Computed values

According to r2SCAN meta-GGA, cubic SrTiO3 (Pm-3m) with Ce on 6.25% of the Sr sites (1.0×10²¹ cm⁻³) (periodic array of neutral dopants, at the undoped r2SCAN lattice, no spin-orbit coupling) (remark: not checked against measurements; forms that distort the whole host were lower) has a Fermi level above the conduction band edge of 0.156 eV. At the LAK on r²SCAN geometries level, MgZnO2 (Pmc21) with Al on 12.5% of the Zn sites (2.6×10²¹ cm⁻³) (ordered alloy, periodic array of neutral dopants, at the undoped r2SCAN lattice, no spin-orbit coupling) (remark: not checked against measurements) shows a Fermi level above the conduction band edge (undoped host with as many electrons in jellium) of 1.561 eV. According to r2SCAN meta-GGA, Si-doped GaP (F-43m, 7.7×10²⁰ cm⁻³, 3.12% of Ga sites substituted) (periodically doped with neutral impurities, r2SCAN cell parameters from before doping, excluding SOC) (remark: not checked against measurements) has a Fermi level above the conduction band edge (undoped host with as many electrons in rigid bands) of 0.215 eV and a density of states at the Fermi level (undoped host with as many electrons in rigid bands) of 6.6e+21 per eV per cm³. At the r2SCAN meta-GGA level, cubic SiC (3C, F-43m) with 3.12% of the carbon atoms replaced by oxygen (1.5×10²¹ cm⁻³) (neutral impurities periodically arranged on sites of 3m symmetry, undoped crystal's r2SCAN cell dimensions, no spin-orbit interaction) (remark: not checked against measurements; another form is close in energy, and other methods may prefer it) shows a Fermi level above the conduction band edge (undoped host with as many electrons in rigid bands) of 0.960 eV and a density of states at the Fermi level (undoped host with as many electrons in rigid bands) of 5.6e+21 per eV per cm³. According to r2SCAN meta-GGA, R3m InGaZnO$_{4}$ with 11.1% of the Zn atoms replaced by Ta (1.4×10²¹ cm⁻³) (non-SOC calculation, crystal with distinct Ga and Zn layers, ordered array of charge-neutral dopants, local symmetry C$_{s}$, undoped lattice constants from r2SCAN) (remark: not checked against measurements; another form is close in energy, and other methods may prefer it) has a Fermi level above the conduction band edge (undoped host with as many electrons in rigid bands) of 1.875 eV and a density of states at the Fermi level (undoped host with as many electrons in rigid bands) of 3.1e+21 per eV per cm³. According to r2SCAN meta-GGA, cubic SrTiO$_{3}$ (Pm-3m) with W at 12.5% of the Ti positions and a dopant density of 2.1 × 10²¹ /cm³ (periodically doped with neutral impurities, r2SCAN cell parameters from before doping, excluding SOC) (remark: not checked against measurements; the Fermi level is uncertain) has a Fermi level above the conduction band edge of 0.472 eV. According to TASK on r²SCAN geometries, α-Ga$_{2}$O$_{3}$:Zr (R-3c) with Zr_Ga on 6.25% of Ga sites, 2.6×10²¹ cm⁻³ (periodically doped with neutral impurities, r2SCAN cell parameters from before doping, excluding SOC) (remark: not checked against measurements; the band is ill-defined, so it's taken as rigid; the Fermi level is uncertain; dopant states pin the Fermi level, so the carrier count is an estimate) has a Fermi level above the conduction band edge of 1.563 eV.